Computed values

* Mg2V2O5(OH)3 [P1]: r²SCAN+D3 largest atomic moment 0.70 μB, magnetisation 0.09 T, lead of parallel spins over the best other order 0.0 meV per magnetic atom